Simulation summary

According to OFR2, a neutral Al-on-As antisite (site 2 of 4) in Ga2Al3PAs4 (Imm2) (30-atom cell, from the pure elements) (remark: doubtful: it includes the strain energy of another functional's geometry) has a formation energy of 3.2 eV.